Computed values

When a Ga dangling bond (backed by three N) with added CH3 near the interface of Si3N4 on the polar faces of GaN (0.6 Å into the GaN from interface 1, the Ga face, (0001), of GaN against Si3N4) is calculated with DFT-r2SCAN (remark: one site in one model; the site was built around H, so may be tight; a lower structure may be missing; its depth differs with its charge; not checked against measurements), the passivation reaction energy (negative if exothermic) exchanging atoms with graphite and H2 molecules (Fermi level at mid-gap of GaN) is 0.38 eV and the energy of passivation by CH<sub>4</sub> with release of 1/2 H<sub>2</sub> (exothermic if negative), Fermi level at mid-gap of GaN is 1.62 eV.